GGA-PBEsol run on HgSb2S4 in #12 finished: conduction-band effective mass = 0.32 m_e
GGA-PBEsol run on LaGe2TaO8 in #82 finished: conduction-band effective mass = 1.06 m_e
HSE run on CsKNb2O6 in #160 finished: conduction-band effective mass = 1.51 m_e
HSE run on CaH4O2BrCl in #8 finished: conduction-band effective mass = 0.47 m_e
r2SCAN+D3(BJ)-ATM run on Cd5MgS4Te2 in #25 finished: conduction-band effective mass = 0.15 m_e
GGA-PBEsol run on LiBeP in R-3m finished: conduction-band effective mass = 0.32 m_e
r2SCAN+D4 run on KNa2H3F6 in #12 finished: conduction-band effective mass = 0.63 m_e
LDA run on Cd3Hg2ZnS6 in P3m1 (remark: doubtful: the gap is so narrow that the bands may be inverted) finished: conduction-band effective mass = 0.05 m_e
SCAN+rVV10 run on YAuSe2 in R-3m finished: conduction-band effective mass = 0.32 m_e
TASK run on Ca2Bi2O7 in #12 finished: conduction-band effective mass = 0.54 m_e
HSE run on Ge2BiGaTe5 in #8 finished: conduction-band effective mass = 0.14 m_e
GGA-PBEsol run on Mg2ZnCdPt2O8 in #44 finished: conduction-band effective mass = 0.47 m_e